Simulation summary

RuOs3GeSn3 (P1) by PBEsol → ΔH_mix relative to Ru4GeSn3 (R3) and Os4GeSn3 (R3) -5.903 meV/atom
Os2Ru2GeSn3 (P1) by SCAN (remark: doubtful: it includes the strain energy of another functional's geometry) → ΔH_mix relative to Ru4GeSn3 (R3) and Os4GeSn3 (R3) -12.33 meV/atom